hydroxylated anatase TiO2(001), with 4.7 terminal OH per nm², N atom (in C4H12N2Ti; bonded to 2 C and Ti, and to Ti of the surface) of the adsorbed product of the step O-H* + O-Ti(NMe2)3* → (O)2Ti(NMe2)2* + HNMe2 (earlier: Ti(NMe2)4 binds at O-H and loses NMe2 as HNMe2), coverage 0.78 per nm² by r²SCAN ΔSCF on r²SCAN+rVV10 geometries (remark: not checked against measurements; the real surface's full reconstruction is left out; the product may have lower forms) -> core-level N 1s binding-energy shift (relative to N bonded to 2 C and Ti in gaseous Ti(NMe2)4) 0.82 eV, initial-state part of the N 1s shift (relative to N bonded to 2 C and Ti in gaseous Ti(NMe2)4) 2.09 eV, final-state (screening) part of the N 1s shift (relative to N bonded to 2 C and Ti in gaseous Ti(NMe2)4) -1.27 eV
bare W(110) surface, N atom (in C2H6N; bonded to 2 C, and to 2 W of the surface) of the adsorbed product of the step SiMe3(NMe2) → SiMe3* + NMe2*, 0.88 nm⁻² coverage by r²SCAN ΔSCF on r²SCAN+rVV10 geometries (remark: not checked against measurements; the product may have lower forms) -> core-level N 1s binding-energy shift (relative to N bonded to 2 C and Si in gaseous SiMe3(NMe2), after adding the adsorbate-free surface's work function) -0.20 eV, initial-state part of the N 1s shift (relative to N bonded to 2 C and Si in gaseous SiMe3(NMe2), after adding the adsorbate-free surface's work function) 2.72 eV, final-state (screening) part of the N 1s shift (relative to N bonded to 2 C and Si in gaseous SiMe3(NMe2), after adding the adsorbate-free surface's work function) -2.92 eV